Relaxed structures from a DFT study of P on In's site near the interface of Al2O3 on In-terminated InP(001)

They can include metastable forms and reference structures, such as a clean host or a free molecule. Learned potentials proposed many of the starting structures, and made any amorphous part.

A periodic cell (Al58H2In55O98P49, charge -1, net moment 1 μB), relaxed in r2SCAN:
262
Lattice="11.8136 0 0 0 11.8136 0 0.3338 0.4991 31.6408" pbc="T T T"
In 6.476 5.684 0.015
In 0.49 0.137 0.075
O 7.865 10.852 0.093
In 8.999 3.036 0.151
In 2.757 3.28 0.203
In 11.517 6.278 0.169
In 6.045 0.059 0.396
In 8.904 9.226 0.865
In 2.928 9.104 1.022
P 4.504 4.752 1.514
P 7.393 1.787 1.68
P 10.276 4.649 1.69
P 7.299 7.491 1.744
P 1.524 1.721 1.814
P 1.347 7.417 1.834
P 10.618 10.783 1.828
P 4.544 10.668 2.03
In 5.878 3.289 3.119
In 8.947 0.316 3.169
In 11.807 3.205 3.174
In 3.059 6.075 3.187
In 8.831 6.107 3.232
In 5.963 9.001 3.34
In 11.836 9.125 3.286
In 2.954 0.344 3.374
P 1.532 4.637 4.649
P 7.484 10.588 4.64
P 4.519 1.803 4.712
P 10.338 1.788 4.716
P 7.355 4.661 4.709
P 4.4 7.599 4.745
P 10.336 7.604 4.679
P 1.522 10.575 4.766
In 5.982 0.245 6.122
In 11.87 6.145 6.112
In 11.812 0.272 6.166
In 2.982 3.208 6.185
In 8.858 3.224 6.197
In 5.918 6.149 6.202
In 2.977 9.11 6.239
In 8.9 9.115 6.163
P 1.492 1.74 7.637
P 7.402 1.719 7.647
P 10.376 4.709 7.611
P 1.477 7.615 7.644
P 7.397 7.667 7.63
P 4.489 10.616 7.621
P 10.348 10.599 7.639
P 4.436 4.682 7.663
In 2.981 0.256 9.092
In 8.88 0.26 9.132
In 5.922 3.2 9.119
In 11.838 3.238 9.112
In 2.952 6.147 9.128
In 8.908 6.199 9.079
In 5.926 9.137 9.127
In 11.804 9.1 9.103
P 7.424 4.72 10.516
P 1.477 10.588 10.523
P 4.423 1.745 10.576
P 10.358 1.764 10.565
P 1.465 4.719 10.624
P 4.436 7.634 10.559
P 10.357 7.634 10.608
P 7.403 10.599 10.604
In 11.834 0.257 12.015
In 8.917 3.305 12.021
In 5.955 6.174 12.014
In 2.877 9.055 11.996
In 5.924 0.296 12.053
In 2.941 3.209 12.067
In 8.867 9.103 12.081
In 11.82 6.189 12.157
P 7.4 1.864 13.431
P 4.384 10.539 13.36
P 1.426 1.76 13.504
P 4.46 4.716 13.467
P 10.345 10.615 13.48
P 10.355 4.696 13.621
P 7.422 7.586 13.55
P 1.436 7.72 13.641
In 2.898 11.978 14.815
In 8.957 0.446 14.86
In 5.838 9.098 14.851
In 5.967 3.319 14.979
In 2.964 6.129 14.959
In 11.73 3.109 15.143
In 8.925 6.189 15.145
In 11.673 9.197 15.153
P 4.599 1.495 16.143
P 7.196 10.852 16.065
P 1.622 4.563 16.415
P 4.52 7.57 16.431
P 1.412 10.8 16.495
P 10.443 1.476 16.605
P 7.424 4.675 16.652
P 10.307 7.682 16.713
In 2.756 8.947 17.505
P 5.896 12.025 17.505
In 3.054 2.857 17.602
In 8.619 9.366 17.555
In 8.545 2.603 17.791
In 6.255 6.525 18.007
O 6.905 1.258 18.055
In 0.213 5.904 18.129
O 1.36 7.674 18.405
O 7.116 8.286 18.599
O 1.417 2.136 18.738
In 1.422 11.872 18.957
O 4.387 3.184 19.16
O 2.394 9.979 19.399
O 8.505 10.349 19.451
H 8.687 2.324 19.562
O 3.521 5.946 19.666
O 3.497 0.559 19.868
O 0.672 4.699 19.921
Al 1.017 8.518 19.897
Al 4.663 4.701 19.98
O 6.145 5.736 19.981
O 11.214 9.299 19.995
Al 6.967 9.385 20.012
Al 1.056 3.011 20.218
O 5.364 10.016 20.193
Al 10.085 10.716 20.348
O 11.677 11.721 20.332
Al 3.793 10.694 20.41
Al 4.181 2.085 20.683
O 11.842 7.156 20.85
O 6.324 2.1 21.015
O 11.389 2.517 21.037
Al 8.048 1.489 21.097
Al 3.172 6.764 21.126
O 2.528 2.945 21.237
O 2.309 8.255 21.151
O 9.568 0.505 21.34
Al 0.477 5.595 21.405
O 7.188 8.199 21.399
Al 6.22 6.682 21.536
O 4.76 3.915 21.578
Al 10.853 8.455 21.625
O 8.538 3.115 21.842
O 9.498 9.729 21.766
Al 11.382 0.845 21.881
Al 6.628 3.63 22.1
O 2.158 5.637 22.13
O 3.077 10.595 22.099
O 7.351 11.918 22.141
Al 10.277 3.318 22.188
O 4.575 6.891 22.18
O 4.282 1.099 22.288
O 10.931 4.967 22.394
O 1.238 0.925 22.613
Al 3.052 4.053 22.591
O 6.9 5.394 22.558
O 9.784 7.447 22.683
Al 8.371 8.599 22.745
O 0.298 9.138 22.721
Al 2.112 9.196 22.666
Al 5.951 0.99 22.757
Al 8.963 11.427 23.017
Al 2.844 12.126 23.01
O 10.823 11.521 23.343
O 10.974 2.321 23.476
O 6.436 2.602 23.525
Al 10.225 6.057 23.66
O 1.587 3.736 23.786
O 2.833 8.064 23.847
O 4.128 4.724 23.863
Al 1.041 2.052 24.003
Al 3.781 6.533 23.955
O 8.459 9.967 23.965
O 8.782 1.088 24.139
O 7.527 7.671 24.068
Al 11.771 10.265 24.072
Al 7.243 5.956 24.232
O 1.75 10.31 24.361
O 2.806 1.255 24.541
O 8.933 5.173 24.45
O 11.695 6.376 24.618
O 6.107 12.19 24.557
Al 7.273 1.701 24.767
Al 1.142 5.091 24.899
O 5.228 6.761 24.939
Al 10.259 1.576 25.073
Al 2.365 8.941 25.316
O 12.052 1.406 25.436
Al 4.995 4.639 25.41
O 6.758 4.734 25.414
O 2.592 5.901 25.427
Al 8.108 8.913 25.356
O 10.953 9.54 25.456
O 6.298 9.522 25.631
O 9.396 7.561 25.784
Al 8.476 4.085 25.898
Al 11.329 7.755 25.916
O 10.155 3.266 25.987
Al 6.04 11.216 26.037
Al 3.685 1.418 26.068
O 4.574 3.005 26.138
Al 5.359 8.113 26.093
O 7.756 2.46 26.232
O 1.207 8.278 26.447
O 3.695 8.709 26.432
O 9.698 0.428 26.483
O 0.992 4.257 26.477
O 4.54 11.812 26.735
Al 10.222 10.492 26.914
Al 0.739 0.944 27.017
O 8.546 9.686 26.952
O 4.477 5.328 27.075
Al 11.365 3.547 27.247
Al 2.593 5.057 27.167
O 11.061 6.502 27.216
O 2.375 1.433 27.31
Al 9.298 6.608 27.26
O 6.531 7.43 27.292
O 12.041 11.147 27.265
O 8.623 5.008 27.443
O 6.906 12.045 27.395
Al 8.39 1.253 27.567
Al 2.568 8.048 27.806
Al 4.799 3.633 27.899
O 11.518 1.959 28.063
O 1.903 6.382 28.15
Al 5.529 6.305 28.321
Al 7.633 8.814 28.3
O 3.054 3.769 28.398
O 10.79 9.394 28.439
Al 5.361 12.144 28.512
O 4.872 2.051 28.61
Al 12.058 6.091 28.571
O 4.124 7.519 28.616
O 6.147 4.599 28.677
O 8.825 7.433 28.692
O 6.086 9.666 28.685
O 8.559 2.637 28.752
O 11.624 4.393 28.831
Al 0.387 10.338 28.796
Al 3.054 1.903 28.943
Al 7.876 4.218 28.912
O 1.977 9.497 28.898
O 9.189 12.077 29.017
O 3.669 11.927 29.332
Al 10.623 1.191 29.419
Al 5.156 8.54 29.619
Al 10.005 8.364 29.696
O 11.455 7.079 29.816
O 8.469 9.507 29.809
O 11.762 11.685 29.914
O 6.12 7.082 29.96
Al 3.007 10.495 29.99
Al 8.007 11.18 29.979
O 6.424 12.028 29.997
O 1.729 2.132 30.15
Al 0.548 3.463 30.173
O 8.133 4.813 30.611
O 10.897 2.449 30.735
O 4.159 9.377 30.749
H 4.293 2.925 30.896
O 1.269 4.717 31.186
O 10.387 8.426 31.446
O 2.103 10.849 31.446

A periodic cell (Al58H2In55O98P49, charge -2), relaxed in r2SCAN:
262
Lattice="11.8136 0 0 0 11.8136 0 0.3338 0.4991 31.6408" pbc="T T T"
In 6.448 5.698 0.009
In 0.488 0.139 0.074
In 8.973 3.031 0.125
O 7.841 10.844 0.106
In 2.748 3.277 0.205
In 11.5 6.273 0.16
In 6.024 0.053 0.41
In 8.886 9.219 0.869
In 2.916 9.088 1.006
P 4.495 4.745 1.523
P 7.387 1.778 1.681
P 10.262 4.633 1.678
P 7.288 7.48 1.749
P 1.52 1.712 1.817
P 1.338 7.402 1.83
P 10.611 10.769 1.827
P 4.53 10.643 2.034
In 5.87 3.273 3.125
In 8.938 0.298 3.175
In 11.793 3.192 3.173
In 3.045 6.06 3.197
In 8.823 6.086 3.23
In 5.952 8.98 3.349
In 11.826 9.106 3.288
In 2.942 0.323 3.378
P 7.48 10.558 4.647
P 4.514 1.773 4.714
P 10.339 1.764 4.72
P 1.525 4.609 4.656
P 7.354 4.638 4.712
P 10.332 7.576 4.682
P 4.396 7.572 4.756
P 1.517 10.55 4.768
In 5.967 0.204 6.134
In 11.86 6.114 6.127
In 11.809 0.241 6.179
In 2.977 3.173 6.199
In 8.857 3.197 6.204
In 5.917 6.117 6.216
In 2.973 9.086 6.248
In 8.895 9.079 6.179
P 7.404 1.674 7.635
P 10.377 4.669 7.627
P 1.475 7.589 7.644
P 7.4 7.622 7.649
P 4.483 10.573 7.647
P 10.348 10.562 7.648
P 1.497 1.693 7.654
P 4.444 4.636 7.671
In 2.975 0.209 9.138
In 8.87 0.219 9.141
In 5.935 3.142 9.126
In 11.832 3.183 9.134
In 2.952 6.114 9.123
In 8.909 6.152 9.115
In 11.809 9.067 9.124
In 5.924 9.085 9.158
P 7.456 4.623 10.533
P 4.454 1.688 10.595
P 10.342 1.71 10.583
P 1.474 4.678 10.605
P 4.447 7.556 10.575
P 10.367 7.599 10.621
P 1.462 10.547 10.573
P 7.405 10.56 10.614
In 2.975 3.189 12.05
In 5.963 6.054 12.021
In 2.893 8.992 12.015
In 5.945 0.24 12.11
In 11.783 0.207 12.075
In 8.931 3.228 12.105
In 8.876 9.077 12.103
In 11.822 6.123 12.158
P 4.388 10.48 13.38
P 1.397 1.795 13.453
P 7.418 1.791 13.535
P 4.502 4.607 13.513
P 7.463 7.474 13.48
P 1.459 7.615 13.628
P 10.316 10.568 13.574
P 10.385 4.653 13.665
In 2.851 12.004 14.729
In 5.883 8.961 14.785
In 8.918 0.367 15.041
In 2.985 6.042 14.987
In 5.969 3.222 15.135
In 11.883 3.197 15.208
In 8.936 6.165 15.18
In 11.686 9.036 15.15
P 7.182 10.644 16.12
P 4.683 1.192 16.162
P 1.379 10.732 16.349
P 4.5 7.55 16.403
P 2.015 4.262 16.492
P 10.397 1.699 16.638
P 7.466 4.618 16.666
P 10.389 7.559 16.755
P 5.592 11.442 17.407
In 3.174 9.389 17.523
In 8.663 9.184 17.587
In 6.272 6.482 17.904
In 3.348 1.959 18.071
In 0.239 0.386 18.174
In 9.031 3.162 18.294
O 1.609 7.856 18.315
In 1.553 5.82 18.368
O 7.067 8.234 18.588
O 1.402 2.015 18.797
H 9.88 4.46 19.06
O 8.242 1.587 19.212
O 4.461 3.26 19.193
O 2.418 10.173 19.338
O 8.468 10.25 19.428
O 3.327 5.943 19.697
Al 1.169 8.79 19.739
O 3.852 0.754 19.83
O 0.761 4.627 19.939
O 6.008 5.849 19.938
O 11.28 9.325 19.94
Al 4.602 4.768 19.993
Al 6.9 9.371 19.976
O 11.464 11.777 20.106
O 5.291 9.998 20.155
Al 1.102 2.924 20.27
Al 9.996 10.675 20.315
Al 3.769 10.848 20.334
Al 4.378 2.203 20.804
O 11.91 7.132 20.795
Al 7.992 1.43 20.91
O 11.379 2.491 21.029
O 6.251 2.14 21.119
O 2.319 8.37 21.103
Al 3.089 6.844 21.185
O 2.571 2.951 21.269
O 9.532 0.467 21.421
Al 0.449 5.579 21.378
O 7.163 8.223 21.391
Al 6.191 6.722 21.514
Al 10.927 8.418 21.538
O 4.751 4.012 21.601
O 8.51 3.11 21.746
O 9.543 9.648 21.702
Al 11.334 0.79 21.781
O 3.048 10.709 22.043
Al 10.234 3.298 22.146
Al 6.705 3.654 22.113
O 7.31 11.935 22.136
O 2.126 5.672 22.167
O 4.54 6.896 22.158
O 4.279 1.185 22.385
O 10.911 4.941 22.356
O 6.91 5.439 22.53
O 1.181 0.953 22.563
Al 3.04 4.086 22.606
O 9.817 7.43 22.644
Al 2.117 9.287 22.628
Al 8.415 8.606 22.692
O 0.306 9.161 22.688
Al 5.967 1.05 22.782
Al 2.812 0.393 22.984
Al 8.929 11.512 23.026
O 10.82 11.548 23.339
O 10.926 2.399 23.508
O 6.462 2.679 23.572
Al 10.226 6.042 23.613
O 1.568 3.754 23.782
O 2.837 8.111 23.799
O 4.108 4.751 23.888
O 8.483 9.995 23.916
Al 0.957 2.082 23.962
Al 3.766 6.565 23.961
O 7.553 7.707 24.043
Al 11.75 10.27 24.035
O 8.761 1.124 24.183
Al 7.243 5.999 24.211
O 1.733 10.337 24.335
O 8.927 5.194 24.439
O 2.737 1.273 24.546
O 6.105 0.434 24.586
O 11.674 6.38 24.604
Al 7.261 1.754 24.808
Al 1.131 5.116 24.88
O 5.233 6.82 24.905
Al 10.24 1.628 25.085
Al 2.353 8.965 25.277
Al 8.121 8.953 25.315
O 12.025 1.455 25.437
Al 5.007 4.624 25.395
O 6.758 4.787 25.414
O 2.567 5.955 25.414
O 10.946 9.56 25.442
O 6.307 9.565 25.616
O 9.389 7.595 25.785
Al 8.471 4.131 25.9
Al 11.315 7.769 25.887
Al 3.661 1.426 26.044
O 10.139 3.306 26.017
Al 6.041 11.253 26.044
O 4.578 3.003 26.133
Al 5.36 8.156 26.065
O 7.743 2.512 26.273
O 1.2 8.301 26.419
O 3.687 8.742 26.398
O 9.693 0.468 26.511
O 0.992 4.29 26.469
O 4.533 11.838 26.74
O 8.544 9.724 26.929
Al 10.221 10.52 26.892
Al 0.733 0.971 26.999
O 4.47 5.341 27.043
Al 2.586 5.089 27.146
Al 11.374 3.574 27.247
O 11.055 6.528 27.207
O 12.037 11.173 27.25
O 2.369 1.451 27.308
Al 9.292 6.641 27.252
O 6.521 7.466 27.277
O 8.607 5.048 27.449
O 6.901 12.079 27.413
Al 8.384 1.293 27.591
Al 2.563 8.076 27.769
Al 4.787 3.65 27.889
O 11.528 1.986 28.069
O 1.902 6.412 28.136
Al 5.52 6.33 28.29
Al 7.633 8.851 28.275
O 3.045 3.796 28.384
O 10.785 9.422 28.432
Al 5.352 12.173 28.516
O 4.863 2.079 28.624
Al 12.057 6.121 28.556
O 4.12 7.547 28.581
O 6.131 4.626 28.663
O 8.817 7.465 28.683
O 6.083 9.692 28.677
O 8.546 2.674 28.783
O 11.629 4.423 28.831
Al 0.387 10.358 28.774
Al 3.046 1.925 28.935
Al 7.859 4.254 28.908
O 1.977 9.52 28.876
O 9.181 12.118 29.047
O 3.661 11.947 29.335
Al 10.636 1.206 29.416
Al 5.151 8.557 29.596
Al 9.999 8.391 29.686
O 11.461 7.108 29.808
O 8.466 9.538 29.793
O 6.098 7.093 29.949
O 11.773 11.7 29.905
Al 3.001 10.509 29.979
Al 7.997 11.204 29.986
O 6.411 12.047 30.007
O 1.733 2.155 30.154
Al 0.546 3.483 30.169
O 8.111 4.838 30.613
O 10.9 2.463 30.733
O 4.152 9.385 30.733
H 4.295 2.936 30.903
O 1.264 4.728 31.194
O 10.359 8.418 31.442
O 2.097 10.847 31.441

A periodic cell (Al58H2In55O98P49, charge -2), relaxed in r2SCAN:
262
Lattice="11.8136 0 0 0 11.8136 0 0.3338 0.4991 31.6408" pbc="T T T"
In 6.467 5.734 0.016
In 0.516 0.149 0.091
In 8.991 3.061 0.134
O 7.881 10.865 0.128
In 2.775 3.324 0.224
In 11.514 6.311 0.167
In 6.06 0.07 0.441
In 8.93 9.25 0.91
In 2.947 9.104 1.026
P 4.524 4.785 1.53
P 7.415 1.81 1.69
P 10.288 4.663 1.677
P 1.554 1.742 1.818
P 1.36 7.424 1.837
P 7.317 7.512 1.754
P 10.649 10.807 1.846
P 4.554 10.668 2.045
In 5.902 3.315 3.13
In 8.975 0.342 3.186
In 11.829 3.228 3.172
In 3.075 6.095 3.209
In 8.855 6.12 3.235
In 0.055 9.14 3.299
In 2.978 0.364 3.388
In 5.989 9.016 3.361
P 7.521 10.6 4.645
P 4.553 1.818 4.712
P 10.378 1.808 4.721
P 1.557 4.645 4.655
P 7.388 4.677 4.712
P 10.366 7.613 4.676
P 4.43 7.611 4.756
P 1.556 10.588 4.769
In 6.02 0.261 6.131
In 0.086 6.159 6.125
In 11.853 0.286 6.179
In 3.02 3.223 6.199
In 8.899 3.245 6.204
In 5.956 6.162 6.217
In 8.941 9.123 6.177
In 3.015 9.13 6.252
P 1.543 1.742 7.641
P 7.45 1.733 7.636
P 10.415 4.721 7.619
P 1.518 7.627 7.638
P 7.444 7.669 7.636
P 4.534 10.628 7.621
P 10.396 10.604 7.639
P 4.482 4.691 7.668
In 3.044 0.273 9.118
In 8.927 0.272 9.131
In 5.98 3.209 9.128
In 11.881 3.24 9.117
In 3.001 6.169 9.133
In 8.946 6.2 9.112
In 5.975 9.149 9.134
In 11.863 9.114 9.118
P 7.475 4.705 10.543
P 1.548 10.592 10.53
P 4.51 1.746 10.585
P 10.405 1.764 10.559
P 1.528 4.713 10.597
P 4.493 7.644 10.554
P 10.407 7.651 10.604
P 7.443 10.627 10.586
In 11.897 0.269 12.016
In 5.99 6.17 12.035
In 2.982 9.093 12.027
In 6.003 0.307 12.111
In 3.036 3.238 12.061
In 8.949 3.257 12.065
In 11.872 6.171 12.125
In 8.912 9.144 12.067
P 4.462 10.573 13.422
P 1.548 1.744 13.457
P 7.483 1.825 13.532
P 4.546 4.691 13.5
P 7.449 7.639 13.492
P 10.382 10.664 13.461
P 10.42 4.676 13.586
P 1.528 7.676 13.569
In 3.08 0.301 14.916
In 6.018 9.227 14.928
In 8.947 0.323 15.031
In 11.93 3.147 15.049
In 3.047 6.128 14.969
In 8.916 6.197 15.031
In 11.743 9.156 14.987
In 5.945 3.194 15.101
P 7.256 10.864 16.349
P 4.717 1.437 16.425
P 4.561 7.623 16.398
P 1.436 10.716 16.353
P 1.649 4.634 16.456
P 10.442 7.601 16.526
P 10.451 1.757 16.592
P 7.524 4.682 16.559
In 8.699 9.166 17.382
In 2.699 8.862 17.493
In 3.069 2.853 17.585
In 6.264 6.408 17.898
In 0.29 0.441 18.107
In 9.539 3.772 18.072
In 11.82 5.75 18.129
O 1.264 7.57 18.379
O 7.208 8.101 18.533
O 1.528 1.985 18.807
P 5.706 11.705 18.94
O 4.371 3.187 19.217
H 8.692 2.787 19.295
O 2.543 9.859 19.343
O 8.619 10.092 19.34
O 7 0.536 19.459
O 3.493 5.962 19.677
O 4.37 0.437 19.892
O 0.744 4.585 19.949
Al 1.044 8.461 19.859
Al 7.149 9.198 19.902
Al 4.637 4.724 19.984
O 6.129 5.717 19.962
O 5.559 10.139 19.986
O 11.468 11.737 20.044
O 11.296 9.265 20.062
Al 1.117 2.9 20.249
Al 10.04 10.588 20.29
Al 3.764 10.57 20.378
Al 4.342 2.186 20.802
O 11.829 7.064 20.842
Al 7.821 1.302 20.942
O 11.385 2.431 21.027
O 6.203 2.17 21.178
Al 3.135 6.72 21.157
O 2.278 8.215 21.171
O 9.431 0.42 21.277
O 2.565 2.843 21.288
Al 0.463 5.504 21.391
O 7.144 8.159 21.383
Al 6.19 6.63 21.518
O 4.708 3.989 21.618
Al 10.861 8.371 21.618
Al 11.326 0.726 21.698
O 9.47 9.605 21.7
O 8.479 3.008 21.775
O 3.069 10.583 22.041
Al 10.215 3.229 22.141
Al 6.709 3.63 22.166
O 2.133 5.594 22.163
O 4.556 6.876 22.189
O 7.237 11.927 22.248
O 4.217 1.118 22.387
O 10.879 4.888 22.354
O 1.164 0.859 22.567
Al 3.045 4.024 22.612
O 6.903 5.4 22.588
O 9.763 7.385 22.682
Al 8.372 8.571 22.728
Al 2.082 9.175 22.652
O 0.275 9.07 22.752
Al 5.884 1.045 22.879
Al 8.898 11.48 23.003
Al 2.777 12.089 23.036
O 10.786 11.479 23.188
O 10.91 2.369 23.522
O 6.431 2.657 23.629
Al 10.202 5.983 23.625
O 1.563 3.696 23.789
O 2.837 8.075 23.841
Al 0.929 2.028 23.942
O 4.104 4.707 23.912
O 8.47 9.976 23.925
Al 3.772 6.526 23.982
Al 11.731 10.274 24.017
O 7.523 7.701 24.076
O 8.773 1.077 24.191
Al 7.179 6 24.272
O 1.742 10.333 24.293
O 8.892 5.19 24.48
O 2.733 1.198 24.572
O 11.658 6.338 24.601
O 6.067 0.43 24.653
Al 7.276 1.712 24.829
Al 1.124 5.074 24.882
O 5.244 6.809 24.91
Al 10.221 1.639 25.121
Al 2.35 8.967 25.288
Al 8.109 8.952 25.336
O 12.005 1.378 25.418
Al 4.994 4.538 25.416
O 2.554 5.922 25.415
O 10.941 9.581 25.435
O 6.735 4.757 25.457
O 6.297 9.559 25.629
O 9.39 7.606 25.796
Al 8.457 4.123 25.926
Al 11.305 7.76 25.877
O 10.144 3.308 26.031
Al 3.651 1.376 26.073
Al 5.354 8.146 26.075
Al 6.031 11.232 26.105
O 4.566 2.948 26.166
O 7.764 2.49 26.278
O 1.186 8.302 26.411
O 3.679 8.737 26.407
O 9.684 0.467 26.535
O 0.986 4.26 26.476
O 4.519 11.8 26.794
O 8.533 9.73 26.939
Al 10.217 10.52 26.906
Al 0.72 0.96 27.002
O 4.459 5.309 27.043
Al 2.575 5.069 27.152
O 11.051 6.521 27.206
O 2.355 1.43 27.326
Al 11.367 3.577 27.272
Al 9.288 6.642 27.263
O 6.519 7.451 27.276
O 12.035 11.161 27.261
O 6.896 12.08 27.45
O 8.602 5.049 27.467
Al 8.38 1.291 27.625
Al 2.554 8.065 27.776
Al 4.773 3.631 27.92
O 11.519 1.98 28.067
O 1.89 6.404 28.13
Al 5.514 6.316 28.29
Al 7.619 8.856 28.287
O 3.029 3.78 28.394
O 10.773 9.428 28.439
Al 12.047 6.124 28.566
O 4.112 7.526 28.579
Al 5.345 12.155 28.561
O 4.853 2.064 28.659
O 6.118 4.619 28.679
O 8.811 7.474 28.688
O 6.051 9.686 28.652
O 8.518 2.68 28.798
O 11.631 4.424 28.847
Al 0.382 10.353 28.79
Al 7.848 4.262 28.93
O 1.968 9.505 28.884
Al 3.033 1.908 28.955
O 9.192 12.132 29.075
Al 10.657 1.206 29.44
O 3.648 11.938 29.366
Al 5.139 8.549 29.59
Al 9.986 8.403 29.696
O 11.444 7.112 29.812
O 8.444 9.544 29.796
O 6.102 7.097 29.941
O 11.787 11.697 29.919
Al 2.99 10.492 29.995
Al 8.017 11.215 30.017
O 6.415 12.025 30.04
O 1.721 2.148 30.166
Al 0.559 3.495 30.191
O 8.119 4.861 30.62
O 10.908 2.478 30.739
O 4.146 9.368 30.735
H 4.292 2.992 30.883
O 1.285 4.75 31.195
O 10.381 8.465 31.44
O 2.096 10.834 31.459
